Task: estimate the r2SCAN result for Cd2MgO3 (space group Cmc21).
Answer: energy of formation -1.77 eV/atom

Q: What does SOGGA give for Fe₄Pt₃Ni (space group P4/mmm) (remark: doubtful: it includes the strain energy of another functional's geometry)?
A: The energy of formation is -0.14 eV/atom.

Task: estimate the WC result for AgAu₃Al₂ (space group Amm2) (remark: doubtful: it includes the strain energy of another functional's geometry).
Answer: energy of formation -0.32 eV/atom

Q: What does LDA give for Cr₂₃C₆ (space group Fm-3m)?
A: The energy of formation is -0.13 eV/atom.
Measurements on it find a formation enthalpy of -328.44 kJ/mol (298 K).